transition-state theory on r2SCAN+rVV10 predicts that the reaction PH2* → PH* + H* (decomposition of an adsorbed fragment; the group's H moves to a surface Si atom that is three or more bonds from its site, and its P atom bonds to a surface Si atom that is bonded to its site) at neighbouring atoms of two dimers in one row (Si-PH2 and Si-H) on otherwise clean Si(001)-2×1 (2.36 nm² cell) (remark: this method missed its lab check on barriers; a state with two lone dangling bonds may have a lower, spin-polarized form; the reference surface isn't in its lowest form) has a base-10 logarithm of the barrier-crossing rate constant in s⁻¹ at 400 °C of 7.1, a base-10 logarithm of the barrier-crossing rate constant in s⁻¹ at 600 °C of 8.2, a base-10 logarithm of the barrier-crossing rate constant in s⁻¹ at 800 °C of 8.9 and a base-10 logarithm of the barrier-crossing rate constant in s⁻¹ at 1000 °C of 9.4.
transition-state theory on HSE06-D3(BJ)//r2SCAN+rVV10 with a ωB97M-V cluster correction predicts that the etch step (*O)3Si(OH) + HF(g) + HF(g) → (*O)2SiF(OH) + *OH + HF(g) (HF breaking the Si-O back bond, with a second HF as the proton's relay) on SiO2 (amorphous, free surface OH: 1.4 nm⁻²) (at the Si atom initially coordinated to four O atoms at 1.62, 1.64, 1.64 and 1.66 Å, breaking the 1.66 Å bond, 1.45 nm² supercell) (remark: r2SCAN+rVV10 missed its lab check on barriers; a higher saddle may lie on the way; one patch of a glass that a learned potential made; one site of one small amorphous model; other bonds change too; the surface is metastable, as it has a lower form) has a decadic logarithm of the barrier-crossing rate constant in s⁻¹ from the adsorbed state at 25 °C of -12.1, a decadic logarithm of the barrier-crossing rate constant in s⁻¹ from the adsorbed state at 250 °C of -1.9 and a decadic logarithm of the barrier-crossing rate constant in s⁻¹ from the adsorbed state at 600 °C of 3.4.
transition-state theory on RPBE//r2SCAN+rVV10 gives the reaction Cl* + H* → HCl(g) (recombinative desorption) at neighbouring atoms of two dimers in one row (Si-Cl and Ge-H) on otherwise bare Si0.5Ge0.5(001)-2×1 surface, biaxially strained by −2.0% to match the in-plane lattice of Si (2.36 nm² slab cell) (remark: r2SCAN+rVV10 missed its lab check on barriers; one random arrangement of the alloy; the products lie above the transition state; the saddle may be that of another motion) a base-10 logarithm of the barrier-crossing rate constant in s⁻¹ at 400 °C of 2.2, a base-10 logarithm of the barrier-crossing rate constant in s⁻¹ at 600 °C of 4.8, a base-10 logarithm of the barrier-crossing rate constant in s⁻¹ at 800 °C of 6.5 and a base-10 logarithm of the barrier-crossing rate constant in s⁻¹ at 1000 °C of 7.6.